First-principles data

Q: What does r2SCAN meta-GGA give for a two-dimensional SnSe monolayer with the SnS-type lattice (at -2% biaxial strain, in a form with the polar displacement turned along the zigzag axis, on the polar form's lattice) (remark: not checked against measurements)?
A: The ΔE vs. the polar structure is 92.60 meV per 4-atom cell.

Task: estimate the r²SCAN-D4//ωB97X-D3(BJ) result for gaseous Mo(CO)(NO) (name: carbonyl(nitrosyl)molybdenum) (remark: not checked against measurements; a ground state's spin is unsure).
Answer: vertical ionization potential 7.46 eV and adiabatic IE 7.31 eV

Q: What does LAK with a full core hole on r²SCAN geometries give for an O atom (neighbours Ga at 1.85 Å (which has 4 O), Zn at 1.99 Å (4 O), Zn at 2.06 Å (4 O), Zn at 2.40 Å (4 O); 2.82 Å from the defect) at an O vacancy (charge 0; the missing O was bonded to 2 Ga and 1 Zn; nearest metals Ga at 1.4 Å, Ga at 1.6 Å, Zn at 1.7 Å, Ga at 3.1 Å and Ga at 3.5 Å) in amorphous In-Ga-Zn-O (In:Ga:Zn = 1:1:4) (1 eV broadening, energies calibrated against the measured ZnO peak) (remark: such values missed their lab check; a learned potential made the glass)?
A: The oxygen K-edge photoabsorption onset (defined by σ reaching 0.25 Mb) is 531.96 eV, the intensity-weighted mean energy of the O K-edge absorption (528–548 eV) is 538.25 eV, the E_peak (O K-edge XAS, peak 1 of 4) is 534.4 eV, the O K-edge absorption peak energy (2nd of 4 peaks) is 537.4 eV, the E_peak (O K-edge absorption, peak 3 of 4) is 541.1 eV and the O K-edge NEXAFS peak position (4th of 4) is 543.4 eV.

Q: What does r2SCAN meta-GGA give for the titanium monocarbide(110) surface (#225) (15.3 Å thick slab, relaxed (1×1) surface cell, cleaved between planes 1.53 Å apart, both surfaces terminated by Ti and C, C atom 1.46 Å below the topmost atom)?
A: The outward displacement from the ideal bulk position is 0.06 angstrom, the in-plane displacement from the bulk position is 0.00 angstrom, the net Bader charge is -1.82 e and the minimum C-Ti distance is 2.025 angstrom.